DFT results

Compound, Case, Method, Wiberg bond order of the Nb–O bond to the ligand, Wiberg bond index for Nb–O(oxido), Lowest Nb–OH WBI, Largest Wiberg index between niobium and any coordinated OH⁻, Wiberg bond index between niobium and the aqua ligand
[NbO(H3SiO4)(OH)3(H2O)]⁻(aq), "distorted octahedral, singlet, ligand bound by 1 O, protonated at O ×3; ligand, in any protonation state: silicate", ωB97M-V/SMD//B3LYP-D4 with no outer waters, 0.62, 1.76, 0.56, 0.76, 0.13